Calculated properties

## borosilicate glass (Si30B8O72 model, Si:B = 15:4), one H2O molecule, site of lowest insertion energy in one supercell, nearest atom of the unperturbed glass 2.54 Å from its center, tightest contact H–O 2.02 Å, thermal motion neglected
r²SCAN+rVV10 results
remark: the glass is a bond-switching model
net molecular charge (Bader): 0.01 e
maximum intramolecular bond distance: 0.972 Å
largest single-atom displacement of the glass network: 0.10 Å
glass deformation energy E_def: 0.10 eV

## normal-density SiO2 continuous random network generated by bond switching, one HF molecule, site of lowest insertion energy in one supercell, nearest atom of the unperturbed glass 2.49 Å from its center, tightest contact H–O 1.62 Å, thermal motion neglected
r²SCAN+rVV10 results
remark: the glass is a bond-switching model
net molecular charge (Bader): -0.05 e
molecular bond length: 0.957 Å
largest single-atom displacement of the glass network: 0.12 Å
glass deformation energy E_def: 0.07 eV

## non-crystalline GeSe2, one CO2 molecule, site of lowest insertion energy in one supercell, nearest atom of the unperturbed glass 1.73 Å from its center, tightest contact O–Se 3.04 Å, thermal motion neglected
r²SCAN+rVV10 results
remark: a learned potential made the glass; counted from a lower form of the glass
net molecular charge (Bader): -0.06 e
maximum intramolecular bond distance: 1.172 Å
largest single-atom displacement of the glass network: 1.88 Å
glass deformation energy E_def: 0.02 eV